Calculated properties

At the PBE0-D3(BJ)//ωB97X-D3(BJ) level, the gas-phase dissociation Hdmae → dmae + H (parent molecule: 2-dimethylaminoethanol, dmae: 2-dimethylaminoethoxyl radical) (remark: not checked against measurements) shows a bond dissociation energy (BDE) at 0 K of 4.17 eV.